Calculated properties

With r²SCAN, we obtain for wurtzite-type Al0.75Sc0.25N containing Zr at 6.25% of cation sites and charge-balancing cation vacancies at 2.08% of cation sites ((0001) film at +1% biaxial strain, one quasi-random Al32Sc12Zr3N48 cell) (remark: not checked against measurements) an a-axis lattice parameter of 3.311 Å and a lattice constant c of 4.892 Å. Calculations on Sc-substituted GaN in the layered hexagonal phase, kept flat, with Sc at 25% cation-site occupancy (stress-free, one quasi-random Ga36Sc12N48 cell) with r²SCAN+rVV10 yield an a-axis lattice parameter of 3.414 Å and a lattice constant c of 4.572 Å. With PBEsol, we obtain for polar Pca2₁ Hf0.5Zr0.5O2 containing Mg on 3.12% of cation sites together with compensating O-site vacancies on 1.56% of O sites ((001) film at +1% biaxial strain, one quasi-random Zr16Hf15MgO63 cell) (remark: not checked against measurements) an a-axis lattice parameter of 5.286 Å, a b lattice parameter of 5.083 Å and a lattice constant c of 5.037 Å. Calculations on anatase TiO2 with 1 Nd for Ti and 1 Ta for Ti in 8 formula units (lowest arrangement found, stress-free, space group P1, the ideal anatase cell's axes a ≤ b) with LDA (remark: not checked against measurements) yield a cell length a of 3.733 Å, a b-axis lattice constant of 3.770 Å, a lattice parameter c of 10.323 Å, a volume per formula unit of 36.30 Å3 and a maximum lattice angle deviation from 90° of 1.5 °. Calculations on wurtzite AlN alloyed with Ca and Ti at 8.33% and 8.33% of the cation sites, respectively ((0001) film at -2% biaxial strain, one quasi-random Al40Ca4Ti4N48 cell) with r²SCAN (remark: not checked against measurements) yield an a-axis lattice parameter of 3.120 Å and a lattice constant c of 5.103 Å. Calculations on wurtzite Al0.67Sc0.33N with Zn on 2.08% of the cation sites and O on 2.08% of the anion sites (stress-free, one quasi-random Al31Sc16ZnN47O cell) with r²SCAN+rVV10 (remark: not checked against measurements) yield an a-axis lattice parameter of 3.267 Å and a lattice constant c of 4.979 Å. With r²SCAN+rVV10, we obtain for wurtzite GaN alloyed with Zn and Zr at 16.7% and 16.7% of the cation sites, respectively (stress-free, one quasi-random Ga32Zn8Zr8N48 cell) (remark: not checked against measurements) an a-axis lattice parameter of 3.267 Å and a lattice constant c of 5.213 Å. With LDA, we obtain for wurtzite AlN alloyed with B and Y at 12.5% and 12.5% of the cation sites, respectively (stress-free, one quasi-random Al36B6Y6N48 cell) (remark: not checked against measurements) an a-axis lattice parameter of 3.154 Å and a lattice constant c of 4.895 Å. Calculations on Al0.67Sc0.33N:Be,O (layered hexagonal, planarity enforced, Be = 8.33% of cations, O = 8.33% of anions) (stress-free, one quasi-random Al28Sc16Be4N44O4 cell) with LDA (remark: not checked against measurements) yield an a-axis lattice parameter of 3.363 Å and a lattice constant c of 4.270 Å. With r²SCAN, we obtain for Y-doped wurtzite GaN with Y on 8.33% of cation sites ((0001) film at 0% biaxial strain, one quasi-random Ga44Y4N48 cell) (remark: not checked against measurements) an a-axis lattice parameter of 3.239 Å and a lattice constant c of 5.221 Å. Calculations on wurtzite GaN alloyed with Mg and Si at 25% and 25% of the cation sites, respectively (stress-free, one quasi-random Ga24Mg12Si12N48 cell) with HSE06 (remark: not checked against measurements) yield an a-axis lattice parameter of 3.165 Å and a lattice constant c of 5.089 Å. With PBEsol, we obtain for polar Pca2₁ HfO2 containing Er on 6.25% of cation sites together with compensating O-site vacancies on 1.56% of O sites (stress-free, one quasi-random Hf30Er2O63 cell) (remark: not checked against measurements) an a-axis lattice parameter of 5.240 Å, a b lattice parameter of 5.032 Å and a lattice constant c of 5.069 Å. Calculations on layered hexagonal (held flat) AlN with Sc on 41.7% of the cation sites (clamped to the wurtzite phase's (0001) plane at -1% biaxial strain, one quasi-random Al28Sc20N48 cell) with LDA (remark: not checked against measurements) yield an a-axis lattice parameter of 3.269 Å and a lattice constant c of 4.432 Å. Calculations on Lu2ReC2 (Pnma) (axes b < a < c) with r²SCAN yield an a-axis length of 6.440 Å, a b lattice parameter of 4.959 Å and a lattice parameter c of 9.621 Å. Calculations on wurtzite Al0.67Sc0.33N with Ca on 4.17% of the cation sites and Ti on 4.17% of the cation sites (stress-free, one quasi-random Al28Sc16Ti2Ca2N48 cell) with PBEsol (remark: not checked against measurements) yield an a-axis lattice parameter of 3.310 Å and a lattice constant c of 4.974 Å. With LDA, we obtain for layered hexagonal (held flat) AlN with Sc on 25% of the cation sites, with the dopants confined to every second basal plane (stress-free, Al36Sc12N48 cell) an a-axis lattice parameter of 3.380 Å and a lattice constant c of 4.204 Å. Calculations on polar orthorhombic (Pca21) Hf0.5Zr0.5O2 with Nb on 12.5% of the cation sites and compensating vacancies on 3.12% of the cation sites (stress-free, one quasi-random Zr14Hf13Nb4O64 cell) with r²SCAN+rVV10 (remark: not checked against measurements) yield an a-axis lattice parameter of 5.247 Å, a b lattice parameter of 5.012 Å and a lattice constant c of 5.054 Å. Calculations on wurtzite AlN alloyed with Zn and Ti at 16.7% and 16.7% of the cation sites, respectively ((0001) film at -2% biaxial strain, one quasi-random Al32Zn8Ti8N48 cell) with r²SCAN+rVV10 (remark: not checked against measurements) yield an a-axis lattice parameter of 3.100 Å and a lattice constant c of 5.108 Å. With r²SCAN, we obtain for wurtzite GaN with Sc on 8.33% of the cation sites ((0001) film at +2% biaxial strain, one quasi-random Ga44Sc4N48 cell) (remark: not checked against measurements) an a-axis lattice parameter of 3.277 Å and a lattice constant c of 5.137 Å. Calculations on wurtzite-type AlN containing 2.08 at.% substitutional phosphorus on an anion basis (stress-free, Al48PN47 cell) with HSE06 (remark: not checked against measurements) yield an a-axis lattice parameter of 3.120 Å and a lattice constant c of 4.995 Å. With PBEsol, we obtain for Sc-doped rutile TiO2 with 2 Sc replacing Ti and 1 O vacancy per 16 formula units (lowest arrangement found, stress-free, space group P1, the ideal rutile cell's axes a ≤ b) (remark: not checked against measurements; the rutile cell can't hold a distortion that may lower it) a cell length a of 4.616 Å, a b-axis lattice constant of 4.625 Å, a lattice parameter c of 2.988 Å, a volume per formula unit of 31.88 Å3 and a maximum lattice angle deviation from 90° of 2.0 °. With r²SCAN+rVV10, we obtain for zincblende AlN with 8.33% Lu cation substitution (stress-free, one quasi-random Al44Lu4N48 cell) (remark: not checked against measurements) an a-axis lattice parameter of 4.426 Å. With LDA, we obtain for La-doped wurtzite AlN with La on 16.7% of cation sites ((0001) film at -3% biaxial strain, one quasi-random Al40La8N48 cell) (remark: not checked against measurements) an a-axis lattice parameter of 3.128 Å and a lattice constant c of 5.259 Å. With PBEsol, we obtain for wurtzite GaN with Hf on 12.5% of the cation sites and compensating vacancies on 4.17% of the cation sites (stress-free, one quasi-random Ga40Hf6N48 cell) (remark: not checked against measurements) an a-axis lattice parameter of 3.241 Å and a lattice constant c of 5.164 Å.